DFT results

Compound; Space group; Theory; Remark; Result
TaPdAl; I4mm, No. 107; DFT-HSE06; -; "c13 137.6 GPa; c33 279.4 GPa; c44 119.4 GPa; ν_VRH 0.294; longitudinal acoustic velocity (polycrystalline average) 5.223 km s⁻¹; transverse sound velocity v_t of the polycrystalline aggregate 2.823 km s⁻¹"
KLi2BN2; I4/mmm, No. 139; DFT-PBEsol; -; "c13 36.03 GPa; c33 99.96 GPa; c44 18.31 GPa; ν_VRH 0.289; longitudinal acoustic velocity (polycrystalline average) 6.657 km s⁻¹; transverse sound velocity v_t of the polycrystalline aggregate 3.625 km s⁻¹"
Zr2CN4; P-3m1; DFT-r2SCAN; -; "c13 115.0 GPa; c33 325.4 GPa; c44 12.90 GPa; ν_VRH 0.412; longitudinal acoustic velocity (polycrystalline average) 6.724 km s⁻¹; transverse sound velocity v_t of the polycrystalline aggregate 2.605 km s⁻¹"
potassium thiogallate; I4/mcm, No. 140; DFT-PBEsol; -; "c13 9.41 GPa; c33 112.2 GPa; c44 14.92 GPa; ν_VRH 0.239; longitudinal acoustic velocity (polycrystalline average) 4.177 km s⁻¹; transverse sound velocity v_t of the polycrystalline aggregate 2.445 km s⁻¹"
MgGa2SnAs4; I-42m, No. 121; DFT-PBEsol; -; "c13 45.82 GPa; c33 89.98 GPa; c44 37.41 GPa; ν_VRH 0.288; longitudinal acoustic velocity (polycrystalline average) 4.500 km s⁻¹; transverse sound velocity v_t of the polycrystalline aggregate 2.455 km s⁻¹"
Sr2CuGe; R3m, No. 160; DFT-PBEsol; -; "c13 8.61 GPa; c33 35.84 GPa; c44 4.00 GPa; orientationally averaged unscreened plasma frequency 2.721 eV; Drude plasma frequency for light polarized in the basal plane 3.288 eV; (ρλ)_avg over directions 24.13 10⁻¹⁶ Ω m²"
PdPbF6; R-3, No. 148; DFT-HSE06; doubtful: it relaxed to a cell whose proportions differ from the given one's by over 8%; "c13 6.12 GPa; c33 25.15 GPa; c44 17.65 GPa; ν_VRH -0.023; longitudinal acoustic velocity (polycrystalline average) 1.993 km s⁻¹; transverse sound velocity v_t of the polycrystalline aggregate 1.425 km s⁻¹"
Nb2Mn3Sn; R-3m, No. 166; DFT-PBEsol; -; "c13 132.7 GPa; c33 350.6 GPa; c44 91.85 GPa; maximum spin magnetic moment on a single atom 1.194 μB; ν_VRH 0.318; longitudinal acoustic velocity (polycrystalline average) 6.021 km s⁻¹"